Y2Ir2Ga (Immm) / HISS / bulk modulus B_0 138 GPa
SrInN (P4/nmm) / DFT (PBEsol) / bulk modulus B_0 66 GPa
HfZrTi2P2 (I4mm) / DFT (PBEsol) / bulk modulus B_0 167 GPa
Y2AgGe (Amm2) / DFT (PBEsol) / bulk modulus B_0 78 GPa
Pd6Ag2B (Fm-3m) / PET-MAD-S 1.6 (machine-learned potential) / bulk modulus B_0 141 GPa
KCu3Se2 (P-3m1) / DFT (PBEsol) / bulk modulus B_0 19 GPa
Na2PbHgCl6 (R3) / DFT (PBEsol) / bulk modulus B_0 27 GPa
Ta2W (I4/mmm) / DFT (r2SCAN) / bulk modulus B_0 233 GPa
CsRbCd2P2 (P-3m1) / PET-OMat-S (machine-learned potential) / bulk modulus B_0 27 GPa
ordered Sn0.25Ge1.75C (C2) / PET-MAD-S 1.6 (machine-learned potential) (remark: doubtful: the cell is unstable against strain in DFT) / bulk modulus B_0 119 GPa
Sr3CaPt4Ga2 (C2) / DFT (PBEsol) / bulk modulus B_0 77 GPa
CsLi2TaS4 (I-42m) / DFT (PBEsol) / bulk modulus B_0 26 GPa
BaCaTi2O6 (R3) / DFT (PBEsol) / bulk modulus B_0 129 GPa
Sr2CaFe3Si6 (C2/m) / DFT (r2SCAN) / bulk modulus B_0 96 GPa
In4P2NSb (P3m1) / hybrid DFT (HSE06) / bulk modulus B_0 66 GPa
BaAl2PbO6 (R-3) / HISS / bulk modulus B_0 116 GPa
Y2PdAg (P4/mmm) / PET-OMat-S (machine-learned potential) / bulk modulus B_0 74 GPa
Mn6FeCoNi4 (I4/mmm) / PET-OMat-S (machine-learned potential) / bulk modulus B_0 164 GPa
TiPdNiAl (F-43m) / hybrid DFT (HSE06) / bulk modulus B_0 174 GPa
Ba2ScTaO6 (P4/mmm) / DFT (PBEsol) / bulk modulus B_0 160 GPa
Hf4InAl (P-6m2) / HSE12 / bulk modulus B_0 117 GPa
ScNi4Cu (F-43m) / DFT (PBEsol) / bulk modulus B_0 178 GPa
Ba6ZrSe2S6 (Fm-3m) / PET-OMAD-S+D3(BJ) (machine-learned potential) / bulk modulus B_0 43 GPa
Rb4HI3 (Pm-3m) / PET-OMAD-S (machine-learned potential) / bulk modulus B_0 12 GPa
Pb5HgTe6 (C2/m) / PET-MAD-S 1.6 (machine-learned potential) / bulk modulus B_0 38 GPa
ordered Sc0.5Al0.5N (Pmmm) / DFT (PBEsol) / bulk modulus B_0 232 GPa
Ru3CdAl4 (Pmmm) / PET-MAD-S 1.6 (machine-learned potential) / bulk modulus B_0 165 GPa
Zr3InN (Pm-3m) / PET-OMat-S (machine-learned potential) / bulk modulus B_0 135 GPa
Al2Co (P4/mmm) / EAM (force field) / bulk modulus B_0 97 GPa
GeGa2O4 (Ama2) / MACE-MPA-0 (machine-learned potential) / bulk modulus B_0 45 GPa
AgCu5 (P4/mmm) / EAM (force field) / bulk modulus B_0 109 GPa
Sc3CoAl3Ge2 (P-62m) / MACE-MPA-0 (machine-learned potential) / bulk modulus B_0 110 GPa